When the neutral hafnium vacancy in Ba3Hf2MnO9 (space group P-3m1) (30-site supercell) is calculated with DFT (PBEsol) (remark: doubtful: the moment doesn't fit the electron count, so bands are partly filled on this k-mesh), the net spin moment of the cell is 4.201 μB and the largest spin moment on one atom is 2.187 μB.
We ran DFT (LDA) on titanium incorporated on the indium sublattice (site 2 of 5) in AlAs4In5P2 (space group P3m1) (dopant: Ti, 20%) (remark: doubtful: the moment doesn't fit the electron count, so bands are partly filled on this k-mesh) and found that its net spin moment of the cell is 0.510 μB and its largest spin moment on one atom is 0.352 μB.
We ran DFT (r2SCAN) on the neutral sulfur vacancy in CaO4S (space group I41/a) (24-site supercell) and found that its net spin moment of the cell is 2 μB and its largest spin moment on one atom is 0.426 μB.
When the neutral phosphorus vacancy (next to 3 Al and 1 Ga) in ordered Ga0.5Al0.5P (space group P3m1) (36-site supercell) is calculated with DFT (PBEsol), the net spin moment of the cell is 0.924 μB and the largest spin moment on one atom is 0.137 μB.